First-principles data

Compound  Space group  Case  Theory  Result
Au3F8  P21/c, #14  O replacing F (site 1 of 4), 3.12% O  HSE06+D3(BJ)  density of states within about 0.4 eV of the Fermi energy 0.191 states/eV per atom
Au2Cu3Al2  C2/m, #12  -  PET-OMAD-S (machine-learned potential)  lowest ω_opt(Γ) (< 0 if imaginary) 74.45 cm^-1
TaIrSi(001) slab  Pnma, #62  3.6 Å film  TASK  electron work function 3.93 eV
Fe5Co3B4  Cm, #8  neutral missing B atom (next to 2 B, 1 Co and 7 Fe), 36-atom cell  HSEsol  density of states within about 0.4 eV of the Fermi energy 0.293 states/eV per atom; spin polarisation near the Fermi level -33.32 %; M_tot per cell 53.42 μB; largest local spin magnetic moment μ_spin 3.082 μB
MgSc5Ni4(101) slab  P4/mmm, #123  12.4 Å film  PBEsol  electron work function 3.88 eV
WTi2SnS8  C2/m, #12  -  PBEsol  density of states within about 0.4 eV of the Fermi energy 0.377 states/eV per atom
Ba3Zn2Ge4(110) slab  C2/m, #12  8.2 Å film  r²SCAN+rVV10  density of states within about 0.2 eV of the Fermi energy 0.496 states/eV per atom
LiSrP  P63/mmc  neutral P interstitial, 24-atom cell  r²SCAN  calculated maximum gap around the Fermi energy 1.319 eV; calculated energy gap between occupied and unoccupied states 0.000 eV